Simulation summary

[r2SCAN] theta-aluminum oxide, Si atom occupying an Al lattice site, in its lowest form at each charge (remark: not checked against measurements): lowest of the three principal elastic dipole components, charge -1, Fermi level pinned to the VBM (positive = lattice dilation) = -3.3 eV, second-largest principal value of the elastic dipole tensor Pij at q = -1 with the Fermi level at the valence band edge (positive sign for expansion) = 6.2 eV, largest eigenvalue of the defect force-dipole tensor at charge -1, with the Fermi level at the valence band edge (positive when the defect expands the lattice) = 12.2 eV
[r2SCAN] defect-free O site near the all-amorphous interface of Al₂O₃ on InGaZnO₄, 0.7 Å into the amorphous InGaZnO4 from interface 2, total charge +1, reaction: O-H → H on another O, sought towards the channel's middle (remark: one path at one site in one model; not checked against measurements): activation energy of the forward reaction = 0.25 eV
[CCSD(T)//PBE0-D3(BJ)] the gas-phase reaction Zr(MeCp)2Me(OMe) + HF → Zr(MeCp)2MeF + MeOH (remark: not checked against measurements; the reactants first form a complex; the barrier from the reactants' complex may be much higher): one-step activation enthalpy at 298 K relative to the separated reactants = -27.6 kJ/mol
[DD-r²SCAN] InGaZnO4 in P2/m, Rh on Ga's site, with its cations ordered, in its lowest form at each charge (remark: not checked against measurements): defect relaxation volume for q = 0 = 4.8 Å^3
[rev-vdW-DF2] H₂S on pristine WC(0001) with an outermost W layer, coverage 1.14 per nm², reacted: split into S (on W) and 2 × H (on W), 2 S-H bonds opened (remark: the same calculation in r2SCAN+rVV10 missed its lab check; other products may be lower): energy of reactive adsorption from the gas phase, negative for exothermic adsorption = -5.18 eV
[RPBE//rev-vdW-DF2] adsorbed NO on the Si-terminated (112) surface of tetragonal MoSi₂, 1.24 nm² cell (remark: not checked against measurements; the surface itself rearranges; at best metastable in rev-vdW-DF2; a forced packing, past saturation): average binding energy per adsorbate at 10.5 per nm², with negative meaning bound = -1.27 eV
[r²SCAN+rVV10] Si₃₂C₁₆O₄₈H₃₂ supercell representing OSG (SiCOH) with one CH₂ bridge per three oxygen bridges, reaction Si-C + HF → Si-F + H-C of one molecule with one Si-C bond, at one 1.85 Å bond picked for a low transition state, with the attacked Si bonded to 2 O and 2 C, and the leaving C to 2 H and 2 Si at angles of 107°, 108° and 120° to the bond, with the molecule beside it, before it reacts (remark: the glass is a bond-switching model): distance between the attacked Si and the leaving C = 1.86 Å, interatomic distance from the attacked Si center to the F of the reacting molecule = 3.92 Å, F(molecule)–H(transferred) distance = 0.96 Å, separation between the departing carbon and the hydrogen being transferred = 3.33 Å
[transition-state theory on rev-vdW-DF2//r²SCAN+rVV10 (no better than guessing on published processes)] bare Mo(110) versus 4H-SiC(0001), with one OH on each top Si atom, initial uptake of MoCl5 after the inhibitor (dimethylamino)trimethylsilane (100 Pa; a layer with a one-molecule gap in each cell wherever it stays), precursor at 10 Pa (remark: this method missed its lab check on sticking probabilities; first steps on ideal surfaces, not a film's selectivity; this approach missed its lab check on selectivity; uptake on Mo(110) may be too high; uptake on hydroxylated SiC may be too high): log10 of the uptake rate on Mo(110) over that on hydroxylated SiC at 250 °C = 9.4, log10 of the uptake rate on Mo(110) over that on hydroxylated SiC at 400 °C = 8.7, log10 of the uptake rate on Mo(110) over that on hydroxylated SiC at 550 °C = 8.2